TiAl3-type TaPd3, +3% biaxial strain in the (001) plane, other dimensions held / PBEsol / lowest optical phonon frequency at Γ (imaginary shown as negative): 101.6 1/cm
Hf2RuAu (Fm-3m) / LDA / lowest optical phonon frequency at Γ (imaginary shown as negative): 73.57 1/cm